bond scission of adsorbed PF2O that gives PF2* and O* on rhodium (100) by harmonic transition-state theory on RPBE//rev-vdW-DF2 => lg(k_fwd/s⁻¹) at 200 °C -0.7, lg(k_fwd/s⁻¹) at 300 °C 1.7, lg(k_fwd/s⁻¹) at 400 °C 3.4, 300 °C reverse rate constant per site at unit coverages, log10(k/s⁻¹) 4.3
vitreous Al3O3N, reaction Al-O + NH3 → Al-NH2 + H-O of one molecule with one Al-O bond, at one Al–O bond (1.98 Å) chosen for its low-lying transition state, where the attacked Al has 4 O and 1 N neighbors and the leaving O has 3 Al, at 89° and 138° to the bond by PBE0-D3(BJ) on r²SCAN+rVV10 geometries (remark: the same calculation in r2SCAN+rVV10 missed its lab check on reaction energies; a learned potential made the glass; other bonds change too; the search is unsure in glasses with a metal; the attacked bond doesn't fully break) => overall reaction energy from the free gas molecule and guest-free glass to the product (negative if downhill) 0.27 eV
LiF(100), reaction Li* + DME(g) → Li(DME)* (DME = 1,2-dimethoxyethane) at a top Li atom (originally bonded to 5 F), 1.18 nm² cell by r²SCAN+rVV10 (remark: not checked against measurements) => reaction energy of the ligand's uptake -0.68 eV
gas-phase conversion of SiH2I2 to SiH2ISCH3 via protonolysis by CH3SH with release of HI by PBE0-D3(BJ)//ωB97X-D3(BJ) (remark: the same calculation in ωB97M-V missed its lab check on activation energies; part of the path wasn't followed, so the barrier may be higher) => ΔH‡(298 K) relative to separated reactants on the singlet surface 47.7 kJ/mol